First-principles data

Nb₂Mo₂Se₆TeS (space group P3m1, no. 156) / DFT-LDA (remark: doubtful: the cell and its end members may not have kept one structure) / E_mix (ref. NbMoSe₃Te and NbMoSe₃S, both P3m1) 3.625 meV atom⁻¹